First-principles data

At the r²SCAN level, an O atom (bonded to 3 In and 1 Ga at 2.05 to 2.16 Å) in amorphous In-Ga-Zn oxide (In:Ga:Zn = 2:1:2) (defect-free, quenched sample 4) (remark: such values missed their lab check; a learned potential made the glass) shows a ¹⁷O C_Q of -2.64 MHz and an asymmetry parameter of the nuclear quadrupole interaction of 0.87.
At the HSE06 + transition-state theory with a kT/h prefactor level, an As dangling bond (backed by one Al, one Ga and one In) near the interface of Al$_{2}$O$_{3}$ on As-terminated In$_{0.5}$Ga$_{0.5}$As(001) (1.0 Å into the In0.5Ga0.5As from interface 2, the lower As-terminated (001) face of In0.5Ga0.5As against Al2O3, total charge 0, reaction: As• + H2 → As-H + H) (remark: one path at one site in one model; the dangling bond's spin starts on another atom; the released atom ends up bonded, not free; not checked against measurements) shows a decadic logarithm of the forward rate constant in 1/s, corrected for zero-point energy, at 125 °C of 2.7 and a decadic logarithm of the forward rate constant in 1/s, corrected for zero-point energy, at 400 °C of 7.1.
According to HSE, LuPd$_{3}$ (Pm$\bar{3}$m, cubic) (at the r2SCAN equilibrium geometry) has a ρλ at constant λ of 15.9 ×10⁻¹⁶ Ω m².
According to r2SCAN+rVV10, anatase TiO2 with 2 Y for Ti and 1 O vacancy in 16 formula units (lowest arrangement found, stress-free, space group P1, the ideal anatase cell's axes a ≤ b) (remark: not checked against measurements; the anatase cell is probably only metastable; functionals disagree on whether it's polar; the cell is polar, so this may be a frozen ferroelectric's response; includes local shifts around the defects) has an ionic contribution to the polarization based on formal charges of 3.1 μC/cm2.
At the HSE06 ΔSCF on r2SCAN geometries level, an In atom (neighbours O at 2.07, 2.12, 2.21, 2.23, 2.24 and 2.40 Å; nearest metal Ga at 3.03 Å; 2.66 Å from the defect) at interstitial H (charge +1; as a hydroxyl; nearest metals In at 2.7 Å, Ga at 2.9 Å, In at 2.9 Å, Ga at 3.2 Å and Ga at 3.3 Å) in amorphous In-Ga-Zn oxide (In:Ga:Zn = 1:2:1) (remark: not checked against measurements; a learned potential made the glass; includes a lasting rearrangement of the glass; without the cell's charged background, about 0.2 eV higher per unit of positive charge) shows a XPS chemical shift ΔE$_{b}$ of the In 3d level relative to its mean in the defect-free film of 0.02 eV.
At the r2SCAN ΔSCF level, a vacancy of Zr in HfZrO4 (Pc) (polar orthorhombic phase, Hf and Zr in alternate (001) planes, charge -2, atom: Zr with 6 O at 2.00 to 2.27 Å, 3.8 Å from the defect) (remark: such values missed their lab check, which had only other elements) shows a binding-energy shift of the Zr 3d photoemission peak from its position in the defect-free material of -0.20 eV, a Zr 3d BE shift due to initial-state effects, relative to the perfect lattice of -0.20 eV and a ΔE$_{B}$(Zr 3d) due to final-state effects (vs. the pristine host) of 0.00 eV.
According to RPBE, the Σ25 (534)[11-2] symmetric tilt grain boundary in fcc Rh (remark: not checked against measurements) has a work of separation per unit area of 2.90 J m⁻².
At the PBE0-D3(BJ)//ωB97X-D3(BJ) level, the gas-phase dissociative ionization e⁻ + SiMeCl2 → SiMeCl + Cl⁺ + 2 e⁻ (remark: not checked against measurements) shows a thermodynamic threshold (T = 0 K) of 16.50 eV.
At the harmonic transition-state theory on rev-vdW-DF2 level, the loss of one Cl atom from adsorbed SiCl$_{4}$ to the Ni/Si-terminated NiSi(111) surface, leaving SiCl$_{3}$* and Cl* (remark: this method missed its lab check on barriers) shows a log10 k$_{fwd}$ (s⁻¹) at 200 °C of 6.9, a log10 k$_{fwd}$ (s⁻¹) at 300 °C of 7.8, a log10 k$_{fwd}$ (s⁻¹) at 400 °C of 8.5, a log10 of the reverse rate constant in s⁻¹ at 300 °C, per site at unit coverages of -5.5 and a log10 of the reactive sticking coefficient at 300 °C of -4.7.
According to r²SCAN, a Zn atom (bonded to 5 O; 3.58 Å from the defect) at an O vacancy (charge 0; the missing O was bonded to 1 In, 1 Ga and 2 Zn; nearest metals Ga at 1.5 Å, In at 1.9 Å, Zn at 2.4 Å, Zn at 2.5 Å and Zn at 3.6 Å) in low-density non-crystalline InGaZnO$_{4}$ (mass density 5.24 g/cm³) (remark: not checked against measurements; a learned potential made the glass; with the core hole its sign may differ) has a Zn 1s binding energy shift without final-state effects, relative to the Zn average in the defect-free film of 0.06 eV and an initial-state chemical shift of the Zn 1s XPS binding energy from the same atom's defect-free value of 0.10 eV.
At the r2SCAN+rVV10 level, CaTiO$_{3}$ crystallized in a perovskite lattice (P21/m structure, constrained to the SrVO$_{3}$ lattice in the (001) film plane) (remark: not checked against measurements) shows a mean calcium–ligand distance of 2.467 Å, a shortest Ca bond length of 2.333 Å, an effective CN of Ca atoms of 7.7, a Δr$_{max}$(Ca) from the ideal site of 0.23 Å, a mean titanium–ligand distance of 1.956 Å and a shortest Ti bond length of 1.951 Å.
According to transition-state theory on rev-vdW-DF2//r2SCAN+rVV10 (no better than guessing on published processes), the initial uptake of tricarbonyl(trimethylenemethane)ruthenium after the inhibitor butanal (100 Pa; a layer with a one-molecule gap in each cell wherever it stays) on bare C54-TiSi2(001) versus amorphous SiO2 with 4.1 OH per nm² (precursor at 10 Pa) (remark: this method missed its lab check on sticking probabilities; first steps on ideal surfaces, not a film's selectivity; one patch of a glass that a learned potential made; the limits are for a further step that takes 1 s or no time; the reference surface relaxed to a lower form; the slab has a lower form; this approach missed its lab check on selectivity; uptake on TiSi2(001) may be too low) has a lower limit of lg(r_TiSi$_{2}$(001)/r_SiO$_{2}$) at 250 °C of -9.9 and an upper estimate of the log10 relative uptake rate, TiSi$_{2}$ (001) versus SiO$_{2}$, at 250 °C of -7.5.